Computed values

thermal ALD of HfSi on Si-terminated HfSi(210) (axes b < c < a) from Hf(N(CH3)2)3Cp, then SiH2Cl2, doses: 10 Pa for 2 s then 100 Pa for 10 s, with 5 s purges; a mean-field microkinetic model on r2SCAN+rVV10//rev-vdW-DF2 (worse than guessing on published processes) (remark: this model missed its lab check; the model has no sink for the precursor's carbon, so any that stays limits growth; no growth of HfSi, with solid SiC favoured; that may be false, as this functional puts deposition too far uphill); net growth per cycle of hafnium at a deposition temperature of 400 °C 0.00 atoms/nm²; net growth per cycle of silicon at a deposition temperature of 400 °C 0.00 atoms/nm²